When SiSeS (Ima2, #46) is calculated with r2SCAN+rVV10, the maximum phonon frequency is 598 cm⁻¹, the zone-center wavenumber νLO of the highest longitudinal mode is 589 cm⁻¹, the mean vibrational frequency is 259 cm⁻¹, the Debye temp. (from avg. phonon frequency) is 497 K, the width of the widest forbidden frequency range between phonon bands is 34 cm⁻¹ and the zero-point energy (ZPE) is 48.2 meV per atom.
We ran r2SCAN+rVV10 on GaSiAsSe (P3m1) and found that its maximum phonon frequency is 450 cm⁻¹, its mean vibrational frequency is 209 cm⁻¹, its Debye temp. (from avg. phonon frequency) is 400 K, its width of the widest forbidden frequency range between phonon bands is 75 cm⁻¹, its zero-point energy (ZPE) is 38.8 meV per atom and its specific heat cv at 298 K is 0.357 J/g·K.
We ran r2SCAN on Zn4P6N12S (I-43m) and found that its maximum phonon frequency is 1159 cm⁻¹, its zone-center wavenumber νLO of the highest longitudinal mode is 1151 cm⁻¹, its mean vibrational frequency is 550 cm⁻¹, its Debye temp. (from avg. phonon frequency) is 1056 K, its width of the widest forbidden frequency range between phonon bands is 36 cm⁻¹ and its zero-point energy (ZPE) is 102.3 meV per atom.
We ran r2SCAN on BiGa3B4O12 (R32, #155) and found that its maximum phonon frequency is 1428 cm⁻¹, its zone-center wavenumber νLO of the highest longitudinal mode is 1428 cm⁻¹, its mean vibrational frequency is 531 cm⁻¹, its Debye temp. (from avg. phonon frequency) is 1018 K, its width of the widest forbidden frequency range between phonon bands is 188 cm⁻¹ and its zero-point energy (ZPE) is 98.7 meV per atom.
We ran r2SCAN on CsSnF3 (Pnma) and found that its maximum phonon frequency is 497 cm⁻¹, its zone-center wavenumber νLO of the highest longitudinal mode is 497 cm⁻¹, its mean vibrational frequency is 168 cm⁻¹, its Debye temp. (from avg. phonon frequency) is 322 K, its width of the widest forbidden frequency range between phonon bands is 56 cm⁻¹ and its zero-point energy (ZPE) is 31.2 meV per atom.
We ran r2SCAN on zinc-blende MnS and found that its maximum phonon frequency is 348 cm⁻¹, its mean vibrational frequency is 204 cm⁻¹, its Debye temp. (from avg. phonon frequency) is 392 K, its width of the widest forbidden frequency range between phonon bands is 52 cm⁻¹, its zero-point energy (ZPE) is 38.0 meV per atom and its specific heat cv at 298 K is 0.521 J/g·K. In the lab, MnS (NaCl structure, Fm-3m) shows a Debye temperature of 420 K (from elastic constants, from measured elastic constants).
We ran r2SCAN+rVV10 on CdSr2As2 (Cmc21, #36) and found that its maximum phonon frequency is 213 cm⁻¹, its zone-center wavenumber νLO of the highest longitudinal mode is 213 cm⁻¹, its mean vibrational frequency is 121 cm⁻¹, its Debye temp. (from avg. phonon frequency) is 232 K, its width of the widest forbidden frequency range between phonon bands is 0 cm⁻¹ and its zero-point energy (ZPE) is 22.5 meV per atom.
When SrAg6O4 (Pnna) is calculated with r2SCAN, the maximum phonon frequency is 536 cm⁻¹, the mean vibrational frequency is 201 cm⁻¹, the Debye temp. (from avg. phonon frequency) is 386 K, the width of the widest forbidden frequency range between phonon bands is 73 cm⁻¹, the zero-point energy (ZPE) is 37.4 meV per atom and the specific heat cv at 298 K is 0.307 J/g·K.
We ran r2SCAN on MoMgCa2O6 (P21/c, #14) and found that its maximum phonon frequency is 802 cm⁻¹, its mean vibrational frequency is 358 cm⁻¹, its Debye temp. (from avg. phonon frequency) is 687 K, its width of the widest forbidden frequency range between phonon bands is 49 cm⁻¹, its zero-point energy (ZPE) is 66.6 meV per atom and its specific heat cv at 298 K is 0.646 J/g·K.
When Ge4As2Te7 (R-3m, #166) is calculated with r2SCAN+rVV10 (remark: has imaginary modes; may be too low, without LO-TO splitting), the maximum phonon frequency is 190 cm⁻¹.
When ordered Ga0.5Al0.5Cl2 (Pnna, #52) is calculated with r2SCAN+rVV10, the maximum phonon frequency is 530 cm⁻¹, the zone-center wavenumber νLO of the highest longitudinal mode is 530 cm⁻¹, the mean vibrational frequency is 176 cm⁻¹, the Debye temp. (from avg. phonon frequency) is 339 K, the width of the widest forbidden frequency range between phonon bands is 142 cm⁻¹ and the zero-point energy (ZPE) is 32.8 meV per atom.
When CaBiB2O6 (R-3, #148) is calculated with r2SCAN (remark: may be too low, without LO-TO splitting), the maximum phonon frequency is 1253 cm⁻¹.
When Mn4Cu3SrO12 (Im-3, #204) is calculated with r2SCAN+U (remark: may be too low, without LO-TO splitting), the maximum phonon frequency is 680 cm⁻¹.
When In5AgTe8 (P-42m, #111) is calculated with r2SCAN+rVV10, the maximum phonon frequency is 191 cm⁻¹, the mean vibrational frequency is 104 cm⁻¹, the Debye temp. (from avg. phonon frequency) is 200 K, the width of the widest forbidden frequency range between phonon bands is 8 cm⁻¹, the zero-point energy (ZPE) is 19.4 meV per atom and the specific heat cv at 298 K is 0.200 J/g·K.
When FeOF3 (P-1) is calculated with r2SCAN+U+rVV10, the maximum phonon frequency is 1611 cm⁻¹, the mean vibrational frequency is 306 cm⁻¹, the Debye temp. (from avg. phonon frequency) is 587 K, the width of the widest forbidden frequency range between phonon bands is 940 cm⁻¹, the zero-point energy (ZPE) is 56.9 meV per atom and the specific heat cv at 298 K is 0.796 J/g·K.
We ran r2SCAN on ZnPd5Se (P4/mmm, #123) and found that its maximum phonon frequency is 252 cm⁻¹, its mean vibrational frequency is 137 cm⁻¹, its Debye temp. (from avg. phonon frequency) is 263 K, its width of the widest forbidden frequency range between phonon bands is 0 cm⁻¹, its zero-point energy (ZPE) is 25.5 meV per atom and its specific heat cv at 298 K is 0.248 J/g·K.